Q: What does PW6B95-D3(BJ)//ωB97X-D3(BJ) give for the gas-phase reaction SiBr4 + CH3SH → SiBr3SCH3 + HBr?
A: The reaction enthalpy at 298 K is 13.7 kJ/mol.

Q: What does PBEsol with a finer k-mesh on r2SCAN+rVV10 geometries give for a shorted capacitor of polar (Pca21) Hf0.5Zr0.5O2 (001) between Zr-ended ZrB2(0001) electrodes (8 cation planes thick, ordered alloy, AlB2-type ZrB2 strained to fit the film, abrupt single-domain model, polarization counted from cubic fluorite, polarized from bottom to top, with one O moved from the film's outermost layer into the electrode at the top interface, one per 79 Å², neutral cell) (remark: the same calculation in r2SCAN+rVV10 missed its lab check; the moved atom left the layer that it was put in; the film became distorted at an interface)?
A: The energy to move that O into the electrode is 0.09 eV.

Task: estimate the r2SCAN+rVV10 result for a free-standing (011) film of 8 cation layers cut from polar orthorhombic (Pca21) HfO2 (polar axis c, bare) (remark: this method missed its lab check; it may have no barrier to the lower form; only metastable).
Answer: change from the bulk in the spacing between cation layers 1 and 2 (counted from the polarization's positive face) -24.8 %, change from the bulk in the spacing between cation layers 2 and 3 (counted from the polarization's positive face) 13.9 %, change from the bulk in the spacing between cation layers 3 and 4 (counted from the polarization's positive face) -4.2 %, change from the bulk in the spacing between cation layers 4 and 5 (counted from the polarization's positive face) 14.7 %, change from the bulk in the spacing between cation layers 5 and 6 (counted from the polarization's positive face) -16.7 % and change from the bulk in the spacing between cation layers 6 and 7 (counted from the polarization's positive face) 15.1 %

Task: estimate the LAK on r2SCAN geometries result for an O atom (bonded to 4 In; 3.46 Å from the defect) at an O vacancy holding one H (charge -1; as H on metal; the missing O was bonded to 2 In, 1 Ga and 1 Zn; nearest metals Ga at 1.8 Å, In at 2.1 Å, In at 2.2 Å, Zn at 2.2 Å and In at 3.5 Å) in amorphous 5:1:3 indium-gallium-zinc oxide (remark: such values missed their lab check; a learned potential made the glass; it may ionize in a larger cell; metals trap two of the electrons, and in HSE06 such forms are almost never as stable as charge +1).
Answer: quadrupole coupling C_Q of ¹⁷O -2.08 MHz

Task: estimate the r2SCAN+rVV10 result for the reaction Si-O + H2 → Si-H + H-O of one molecule with one Si-O bond in densified amorphous SiO2 (at one 1.63 Å bond picked as typical, with the attacked Si bonded to 4 O, and the leaving O to 2 Si at an angle of 131° to the bond, before the molecule comes) (remark: the glass is a bond-switching model).
Answer: Bader charge of the attacked Si 3.26 e and Bader charge of the leaving O -1.63 e

Task: estimate the HSE result for an O vacancy with added Cl near the interface of Si4O5N2 on Si(001) (0.3 Å into the amorphous Si4O5N2 from interface 1) (remark: one site in one model; the passivant doesn't stay bonded at the defect; its depth differs with its charge; not checked against measurements).
Answer: binding energy (positive if bound) relative to a free Cl atom (Fermi level at the CBM of Si) 2.10 eV

Task: estimate the r2SCAN ΔSCF result for a Ga atom (neighbours O at 1.83, 1.83, 1.87, 1.97 and 2.32 Å; nearest metal Ga at 2.93 Å) in amorphous In-Ga-O with In:Ga = 1:2 (defect-free, melt-quenched sample 6) (remark: not checked against measurements; a learned potential made the glass).
Answer: core-level Ga 2p binding-energy shift (relative to its element's mean in the defect-free film) 0.11 eV

Task: estimate the r2SCAN+rVV10 result for the Ruddlesden–Popper (RP) compound Sr4Hf3O10 ((001) film, +2% epitaxial strain, P21/c structure) (remark: not checked against measurements; the Ruddlesden-Popper cell can't hold tilts that may lower it).
Answer: calculated band gap 4.48 eV

Q: What does TASK give for interstitial O near the interface of HfO2/SiO2 on Si(110) (1.1 Å into the amorphous HfO2 from interface 3, the second interface of SiO2 with HfO2, bonded to 3 Hf + 1 O at charge 0, bonded to 2 Hf at charge -2) (remark: one site in one model; one charge is only metastable; the same calculation in HSE06 missed its lab check)?
A: The transition level above valence band of Si (0/-1) is -1.07 eV.

Task: estimate the r2SCAN ΔSCF on r2SCAN+rVV10 geometries result for a surface Ir atom (bonded to 9 Ir, and to C and Cr of the adsorbate; 1.2 Å below the adsorbate-free surface's top heavy atom) beside reacted Cr(CO)6 (split into C4CrO4 (on Ir), CO2 (with O from the slab, with no bond to the surface) and CO (on Ir)) on Ir(111) with a quarter monolayer of O adsorbed at fcc hollows in a (2×2) pattern (coverage = 0.98/nm2) (remark: its lab check passed, but had no case like this; other products may be lower).
Answer: core-level Ir 4f7/2 binding energy (from the Fermi level, calibrated to one measured line) 60.75 eV, core-level Ir 4f7/2 binding-energy shift (relative to the substrate's own line) -0.06 eV, initial-state part of the Ir 4f7/2 shift (relative to the substrate's own line) -0.19 eV and final-state (screening) part of the Ir 4f7/2 shift (relative to the substrate's own line) 0.13 eV

Q: What does r²SCAN give for an ordered substitutional alloy with S occupying 1/16 of the Ru sites in Ru (P6_3/mmc) (neutral Ru15S cell of symmetry Pm, in tension along [0001], other stresses relaxed) (remark: the cell distorts with no load, and only one orientation of that was followed)?
A: The volume change (at 1% tensile strain) is 0.5 %, the volume change (at 2.5% tensile strain) is 1.3 %, the volume change (at 5% tensile strain) is 2.7 %, the volume change (at 7.5% tensile strain) is 4.3 %, the volume change (at 8.8% tensile strain) is 4.9 % and the volume change (at 9.4% tensile strain) is 5.1 %.

Q: What does rev-vdW-DF2 give for cleavage of SiH2I2* into SiHI2* and H* on CsCl-structured RuSi(110) with Ru/Si termination and 7.2 preadsorbed Cl per nm² (supercell area of 0.97 nm²) (remark: the surface itself rearranges; the layer rearranges into a higher form than its reference, and a lower one may exist)?
A: The Si-H distance in the transition state (breaking bond) is 3.57 Å, the magnitude of the transition state's imaginary frequency (rigid slab) is 372 cm-1, the net Bader charge on the adsorbate in the transition state is -0.09 e and the zero-point correction to the forward barrier is -0.09 eV.

Q: What does r2SCAN on HSE06 geometries give for F on O's site next to a vacancy of O in HfSiO4 (I41/amd) (charge -2, spin 1/2, about Cs symmetry, nucleus: Hf with 6 O at 2.09 to 2.33 Å and 1 F at 2.23 Å, 3.4 Å from the atom with the most spin)?
A: The net spin on the atom (in its Voronoi cell) is 0.025 electrons.

Task: estimate the rev-vdW-DF2 result for the reaction Mo(N(CH3)2)4* + O* → Mo(CH3NCH2)(N(CH3)2)3* + OH* on Mo(321) precovered with 10.8 O per nm² (supercell area of 1.67 nm²) (remark: the layer rearranges into a higher form than its reference, and a lower one may exist).
Answer: C-H distance in the transition state (breaking bond) 1.59 Å, H-O distance in the transition state (forming bond) 1.13 Å, magnitude of the transition state's imaginary frequency (rigid slab) 848 cm-1, net Bader charge on the adsorbate in the transition state -0.83 e and zero-point correction to the forward barrier -0.17 eV

Q: What does r²SCAN give for MgZnO2 (Pmc21) with Sb on 3.12% of the Zn sites (6.6×10²⁰ cm⁻³) (ordered alloy, periodic array of neutral dopants, at the undoped r2SCAN lattice, site symmetry m, no spin-orbit coupling) (remark: the same calculation in HSE06 missed its lab check; another form is close in energy, and other methods may prefer it)?
A: The optical effective mass along a (undoped host with as many electrons in rigid bands) is 0.429 m_e, the optical effective mass along b (undoped host with as many electrons in rigid bands) is 0.448 m_e and the optical effective mass along c (undoped host with as many electrons in rigid bands) is 0.439 m_e.

Q: What does r2SCAN+rVV10 give for an unsupported (100) nanosheet comprising 6 cationic layers of orthorhombic Pca21-HfO2 (c-polar, 1×2 surface cell (51 Å²), clean faces, 1 Al_Hf + 1 F_O, both at the second cation layer) (remark: not checked against measurements; includes a lasting rearrangement of the host)?
A: The solution energy (taking up corundum and HF and giving off monoclinic HfO2 and H2O) is -0.650 eV per Al and the change on doping in the vacuum-level step (face near the dopants minus far face) is 0.40 eV.

Task: estimate the LAK on r2SCAN geometries result for GaAs (F-43m) with 6.25% of the As atoms replaced by Sn (1.4×10²¹ cm⁻³) (without spin-orbit coupling, periodic arrangement of neutral dopant atoms, undoped bulk r2SCAN cell dimensions) (remark: not checked against measurements).
Answer: mean energy of the Sn p level in the valence band (above the valence band edge) -0.81 eV, bottom of the Sn p level in the valence band (above the valence band edge) -0.97 eV, top of the Sn p level in the valence band (above the valence band edge) -0.68 eV, filling of the Sn p level in the valence band 100 % and share on Sn of the Sn p level in the valence band 28 %

Task: estimate the PBEsol on HSE06 geometries result for an As–Ca defect pair (As_N–Ca_Ga) in GaN (charge +2, spin 1/2, about C1 symmetry, nucleus: N with 3 Ga at 1.89 to 1.94 Å and 1 Ca at 2.17 Å, 3.13 Å from the atom with the most spin).
Answer: isotropic ¹⁴N hyperfine coupling a 6.69 MHz, axial ¹⁴N hyperfine coupling b (A∥ = a + 2b) 4.51 MHz, quadrupole coupling eQVzz/h of ¹⁴N -2.23 MHz and net spin on the atom (in its Voronoi cell) 0.092 electrons

Task: estimate the r²SCAN result for Zn on Si's site next to interstitial F in diamond cubic Si (Fd-3m) (in its lowest form at each charge) (remark: the spin is unsure).
Answer: relaxation volume (charge +1, Fermi level at the valence band top) 15.6 Å³, relaxation volume (charge +1, Fermi level at the conduction band bottom) 12.8 Å³, slope of the formation energy with tensile biaxial strain in the (001) plane (charge +1, Fermi level at the valence band top) -119 meV/%, slope of the formation energy with tensile strain under uniaxial stress along [110] (charge +1, Fermi level at the valence band top, minimum over orientations) -103 meV/% and slope of the formation energy with tensile strain under uniaxial stress along [110] (charge +1, Fermi level at the valence band top, maximum over orientations) -9 meV/%

Q: What does PBEsol on HSE06 geometries give for Zr-site Ru in monoclinic ZrO2 (charge -3, spin 1/2, about C1 symmetry, nucleus: O with 2 Zr at 1.92 to 2.00 Å, 2.89 Å from the atom with the most spin) (remark: this charge is never the stable one)?
A: The isotropic ¹⁷O hyperfine coupling a is -1.67 MHz, the axial ¹⁷O hyperfine coupling b (A∥ = a + 2b) is -0.61 MHz and the net spin on the atom (in its Voronoi cell) is 0.004 electrons.

Task: estimate the LAK on r2SCAN geometries result for an O atom (neighbours Ga at 1.83 Å (which has 4 O), Zn at 1.94 Å (4 O), In at 2.35 Å (6 O), In at 2.50 Å (6 O); 2.53 Å from the defect) at an O vacancy (charge +2; the missing O was bonded to 2 In and 1 Ga; nearest metals Ga at 2.3 Å, In at 2.5 Å, In at 2.6 Å, Zn at 2.9 Å and In at 3.1 Å) in amorphous In-Ga-Zn oxide (In:Ga:Zn = 3:2:1) (remark: such values missed their lab check; a learned potential made the glass).
Answer: quadrupole coupling C_Q of ¹⁷O -3.31 MHz and field-gradient asymmetry η 0.40

Q: What does harmonic transition-state theory on optB88-vdW//rev-vdW-DF2 give for the Cp-forming step cyclo[CH(SiH3)CHCHCHCH]* → (Cp)* + SiH3* at the Si-terminated ZrSi2(021) surface (c < a < b axis convention) (remark: the same calculation in rev-vdW-DF2 missed its lab check on barriers)?
A: The log10 of the forward rate constant in s⁻¹ (200 °C) is 3.0, the log10 of the forward rate constant in s⁻¹ (300 °C) is 4.7, the log10 of the forward rate constant in s⁻¹ (400 °C) is 5.9, the log10 of the backward rate constant in s⁻¹ (300 °C, per site at unit coverages) is -2.0 and the log10 of the reaction probability per collision from the gas (300 °C) is -2.0.

Q: What does HSE06 on r2SCAN+rVV10 geometries give for a 6-layer stack of BN in Ab Bc Ab Ca Bc Ca stacking (anion positions in capital letters, lowest atomic plane first) (remark: not checked against measurements)?
A: The calculated band gap is 5.42 eV.

Q: What does RPBE on r2SCAN geometries give for interstitial Fe (Fe_i) diffusion in trigonal Ta2N (P-31m) (remark: not checked against measurements)?
A: The migration barrier (within the (001) plane) is 1.50 eV, the upper bound on the migration barrier (in all three dimensions) is 1.93 eV and the solution energy at the highest saddle (against bulk Fe) is 5.81 eV.

Q: What does r²SCAN give for an O atom (bonded to 3 In and 1 Ga at 1.88 to 2.63 Å) in amorphous In-Ga-Zn oxide (In:Ga:Zn = 4:1:1) (defect-free, quenched sample 5) (remark: such values missed their lab check; a learned potential made the glass)?
A: The quadrupole coupling C_Q of ¹⁷O is 4.39 MHz and the field-gradient asymmetry η is 0.68.

Task: estimate the BEEF-vdW on rev-vdW-DF2 geometries result for an ordered monolayer of the phosphonic acid C12H11O3P (R-PO(OH)2 → RPO3H* + H*, R = biphenyl-4-yl, H* on a surface anion) on bare rutile SnO2(110) (remark: not checked against measurements; sensitive to the slab's thickness; a small difference, which magnifies errors; at one density or more, not every molecule is bonded to the surface; at one density or more, protons moved, so the layer isn't quite the equation's product; at one density or more, a proton has passed between the heads, so the equation gives their average form).
Answer: reaction energy per added molecule (on going from 3.11 to 4.66 per nm², negative if favourable) -0.6 eV

Q: What does RPBE//r2SCAN+rVV10 give for the reaction Zr* + 4 F* + 4 Hacac(g) → Zr vacancy + Zr(acac)4(g) + 4 HF(g) at a top Zr atom (originally bonded to 6 F) on amorphous ZrF4 (a-ZrF4) (1.39 nm² supercell) (remark: r2SCAN+rVV10 missed its lab check on which materials etch; one site of one small amorphous model)?
A: The overall reaction energy per atom removed is 3.31 eV.

Task: estimate the r2SCAN-D4/SMD//B3LYP-D4 result for H2PO4⁻ attack on a Si(CH3)2(NH2)-NHSiH3 cluster representing SiCN with Si–N bond rupture in aqueous medium (associative pathway, 3 additional explicit waters, etchant concentration 1 mol/L) (remark: this method missed its lab check; ωB97M-V's Si-N barriers are far below those from measured etch rates).
Answer: Gibbs energy barrier at 25 °C (largest rise from the reactants or any minimum reached first) 39.0 kJ/mol and log10 of the Eyring rate per bond in s⁻¹ (25 °C, 1 mol/L of etchant) 6.0

Task: estimate the PBEsol ΔSCF on r2SCAN geometries result for Hf on La's site next to Hf on La's site in hexagonal La2O3 (P-3m1) (charge 0, on the O site with 4 La at 2.37 to 2.45 Å, atom: O with 2 Hf at 2.10 to 2.13 Å and 2 La at 2.48 to 2.49 Å, 2.1 Å from the defect) (remark: such values missed their lab check).
Answer: core-level O 1s binding-energy shift (relative to the same site in the perfect crystal) 0.41 eV and core-level O 1s binding-energy shift (relative to the mean over O's sites in the perfect crystal) 0.54 eV

Q: What does a mean-field microkinetic model on r2SCAN+rVV10//rev-vdW-DF2 (worse than guessing on published processes) give for thermal ALD of Pt on Pt(111) from Pt(CH2CHCH2)2, then HCHO (doses: 10 Pa for 2 s then 100 Pa for 10 s, with 5 s purges) (remark: this model missed its lab check; the precursor already loosens a ligand as it lands; the model has no sink for the precursor's carbon, so any that stays limits growth; self-limited growth, with solid C favoured; growth that counts as self-limited may still rise with the dose)?
A: The net Pt growth per cycle (400 °C) is 7.5 atoms/nm².

Q: What does ωB97M-V/C-PCM//B3LYP-D4 give for the aqueous oxidation of the Si-H bond in Si(OH)3-H by H2O2 with HF (stepwise oxidation mechanism, with 3 additional explicit waters, etchant as a preformed complex at 1 M) (remark: this method missed its lab check; the change with temperature is unreliable)?
A: The log10 of the Eyring rate per bond in s⁻¹ (80 °C, 1 mol/L of preassociated etchant) is -6.3.

Task: estimate the ωB97M-V/SMD//B3LYP-D4 result for the transition structure of the aqueous acid hydrolysis (H3O⁺) of Ge-Si in the GeH3-SiH3 model cluster of SiGe (3 further explicit waters, etchant at 1 mol/L, direct path with no adduct; at this point: Ge-O forms, Ge-Si breaks and 2 H transfers).
Answer: Ge-Si Wiberg bond order (bond to the leaving group) 0.43, intrinsic atomic orbital charge on the central Ge 0.58 e, intrinsic atomic orbital charge on the leaving Si 0.28 e and Ge-O Wiberg bond order (forming bond) 0.29